{"compound": "As₂MoRbRe", "space_group": "P6̄m2", "method": "hybrid DFT (HSE06)", "theoretical lowest direct bandgap [eV]": 0.62}
{"compound": "AgF₄Gd", "space_group": "I4₁/amd", "method": "DFT (r2SCAN)", "ΔE for F₂ release [eV per molecule]": 4.32, "mass of F₂ liberated in step 1 per unit mass of starting material [%]": 2.8}
{"compound": "marcasite-type As₂Ru", "method": "DFT (PBE)", "magnetization M [μB per atom]": 0.00}
{"compound": "Ca₃MoN₄", "space_group": "I4̄2m", "method": "DFT (PBE)", "theoretical band gap E_g [eV]": 2.17}
{"compound": "Rh₇Sb₆U₄", "space_group": "Im3̄m", "method": "DFT (PBE)", "formation energy per atom [eV atom⁻¹]": -0.44}
{"compound": "BiTiZr", "space_group": "I4/mmm", "method": "DFT (r2SCAN)", "theoretical density [g cm⁻³]": 8.85, "E_coh [eV atom⁻¹]": 4.58, "electronic DOS g(E_F) [per eV per atom]": 0.63}
{"compound": "Li3V2O5", "space_group": "C2/m", "method": "DFT (r2SCAN)", "formation energy per atom [eV atom⁻¹]": -2.52}
{"compound": "K2Cu2TiS4", "space_group": "P42/mcm", "method": "r²SCAN+rVV10", "magnetization M [μB per atom]": 0.00}
{"compound": "O₃RbTa", "space_group": "Pm3̄m", "method": "DFT (r2SCAN)", "theoretical density [g cm⁻³]": 7.96, "E_compound − E_competing phases [meV per atom]": 24, "E_coh [eV atom⁻¹]": 6.25}
{"compound": "Na₄O₅Os", "space_group": "I4/m", "method": "DFT (r2SCAN)", "remark": "the magnetic order is undecided", "magnetization M [μB per atom]": 0.00}
{"compound": "AlF₆Na₃", "space_group": "P2₁/c", "system": "element: Na, temperature: 600, vacancies: 2", "method": "PET-MAD, by classical dynamics", "remark": "an upper limit", "log10 of the Na tracer diffusion coefficient (or its upper bound) at 600 K with 2% Na vacancies, from MD with a universal interatomic potential [cm²/s]": -7.05, "log10 partial ionic conductivity of sodium at 600 K with 2% of Na sites unoccupied (MD with a universal ML force field, value or upper bound) [S/cm]": -2.07}
{"compound": "PdVBr4", "space_group": "P2/m", "method": "DFT (r2SCAN)", "formation energy per atom [eV atom⁻¹]": -0.85}